crystal	symmetry	system	functional	remark	result
Ru2NiAl3	P4/mmm	+1.6% uniaxial strain parallel to [001]	vdW-DF2	-	near-Fermi-level density of states (DOS, window half-width ≈ 0.2 eV) 0.525 states/eV per atom
Mn3FeHg2Al2	Fmmm	on the lattice of Mn3FeZn2Al2	r²SCAN	-	longitudinal sound velocity vl (polycrystalline) 5.533 km s⁻¹; polycrystalline shear wave velocity 2.940 km s⁻¹; Debye temperature derived from elastic moduli 412.5 K
Sn2ZrS4Te2	P-3m1	-2.25% strain along [11-20], no Poisson relaxation	HSE	-	calculated band gap Eg 0.00 eV
Be2STe	I-42d	-	GGA-PBEsol	without LO-TO splitting	highest phonon wavenumber at q = 0 (without LO–TO splitting) 595 cm-1
YCd2	Cmcm	-	rVV10	doubtful: it includes the strain energy of another functional's geometry	formation energy -0.27 eV per atom
Pu4BiSb3	Pm-3m	-	HSE	-	calculated band gap Eg 0.00 eV
ZrMoVN3	Imm2	-	GGA-PBEsol	-	near-Fermi-level density of states (DOS, window half-width ≈ 0.2 eV) 0.616 states/eV per atom
Ti6C3S2	C2/m	-2% biaxial strain in the (100) plane	HSE	-	calculated band gap Eg 0.00 eV